First-principles data

Task: estimate the optB86b-vdW result for CHfTi (R3m, no. 160).
Answer: computed band gap 0.0 eV

Task: estimate the PBEsol result for a sheet of HfW2S3Se3.
Answer: computed band gap 0.3 eV